Computed values

[r2SCAN+rVV10] triclinic C13H11NO5 in P-1: 2p-projected electron count per N site in the occupied bands = 3.4, N 2p-band center vs. VBM (occupied states) = -7.05 eV
[r2SCAN+rVV10] AuSnGeAs in R3m: 4p-projected electron count per As site in the occupied bands = 3.4, mean energy of the filled arsenic 4p states measured from the Fermi level = -4.36 eV
[r²SCAN] YPd3Ge2 in C2/m: 4d-projected electron count per Y site in the occupied bands = 2.0, mean energy of the filled yttrium 4d states measured from the Fermi level = -2.63 eV, 4d-projected electron count per Pd site in the occupied bands = 9.3, mean energy of the filled palladium 4d states measured from the Fermi level = -3.56 eV, 4s-projected electron count per Ge site in the occupied bands = 1.4, mean energy of the filled germanium 4s states measured from the Fermi level = -9.21 eV
[r2SCAN+rVV10] KCuPaSe4 in P21/m: 3p-projected electron count per K site in the occupied bands = 6.0, mean energy of the filled potassium 3p states measured from the Fermi level = -14.08 eV, 3d-projected electron count per Cu site in the occupied bands = 9.6, mean energy of the filled copper 3d states measured from the Fermi level = -2.82 eV, 6d-projected electron count per Pa site in the occupied bands = 2.8, 5f-projected electron count per Pa site in the occupied bands = 1.7
[r²SCAN] hexagonal FeLu6Sb2 in P-62m: 5s-projected electron count per Sb site in the occupied bands = 1.4, mean energy of the filled antimony 5s states measured from the Fermi level = -10.00 eV, 5p-projected electron count per Sb site in the occupied bands = 3.8, mean energy of the filled antimony 5p states measured from the Fermi level = -3.21 eV
[r2SCAN+rVV10] PdS6Br2 in P-1: 4d-projected electron count per Pd site in the occupied bands = 8.9, Pd 4d-band center vs. VBM (occupied states) = -2.44 eV, 3p-projected electron count per S site in the occupied bands = 4.0, 4p-projected electron count per Br site in the occupied bands = 5.4, Br 4p-band center vs. VBM (occupied states) = -2.05 eV
[r²SCAN] YGeSi in Cmcm: 4d-projected electron count per Y site in the occupied bands = 2.2, mean energy of the filled yttrium 4d states measured from the Fermi level = -2.26 eV, 4s-projected electron count per Ge site in the occupied bands = 1.4, mean energy of the filled germanium 4s states measured from the Fermi level = -7.90 eV, 4p-projected electron count per Ge site in the occupied bands = 2.7, mean energy of the filled germanium 4p states measured from the Fermi level = -2.39 eV
[r²SCAN] tetragonal CrMgNi6 in P4/mmm: 3d-projected electron count per Cr site in the occupied bands = 5.1, mean energy of the filled chromium 3d states measured from the Fermi level = -2.64 eV, 3d-projected electron count per Ni site in the occupied bands = 8.9, mean energy of the filled nickel 3d states measured from the Fermi level = -2.08 eV